DFT results

r2SCAN meta-GGA predicts that InGa2P3 in Cmc21 has a calculated band-gap energy of 1.55 eV.

HSE06+D3(BJ) predicts that trigonal HfS5SeTi2 in P3m1 has a formation energy of -1.60 eV/atom.

GGA-PBEsol gives TiCu2Ga in P63/mmc a C33 of 264.7 GPa, a C44 of 64.68 GPa, a polycrystalline Poisson's ratio ν (Hill average) of 0.297, an aggregate compressional wave velocity VP of 5.663 km s⁻¹, a vt (polycrystal) of 3.044 km s⁻¹ and a Debye temperature from elastic constants of 424.1 K.

r2SCAN meta-GGA gives CaScCu2Pb2 in P-3m1 an a-axis lattice constant of 4.512 angstrom, a unit-cell edge length c of 7.549 angstrom, a volumetric mass density of 7.817 g/cm³ and a mean NN distance of 2.808 angstrom.